{"compound": "BaAu₂Ga", "space_group": "Pmmn, orthorhombic", "method": "DFT-r2SCAN", "colour CIELAB (L*)": 80, "colour CIELAB (a*)": -2, "colour CIELAB (b*)": 6, "colour CIELAB (C*)": 6}
{"compound": "LaPuN₂", "space_group": "R-3m, rhombohedral", "method": "DFT-r2SCAN", "energy of formation [eV/atom]": -1.55}
{"compound": "LiInGaI₃", "space_group": "P2₁/m, monoclinic", "method": "r²SCAN+rVV10", "field gradient Vzz (Li) [×10²¹ V/m²]": -0.017, "field gradient's asymmetry (Li)": 0.90, "quadrupole coupling size (Li) [MHz]": 0.016, "highest NQR line (Li) [MHz]": 0.009, "field gradient Vzz (In) [×10²¹ V/m²]": 3.27, "field gradient's asymmetry (In)": 0.11}
{"compound": "ScVPt₆", "space_group": "P4/mmm, tetragonal", "method": "DFT-r2SCAN", "remark": "metallic, and in good metals electrons carry most of the heat", "bulk over shear modulus": 2.23, "longitudinal sound speed [km/s]": 4.69, "transverse sound speed [km/s]": 2.48, "mean sound speed [km/s]": 2.78, "Debye temperature [K]": 333, "minimum lattice thermal conductivity [W/(m K)]": 0.87}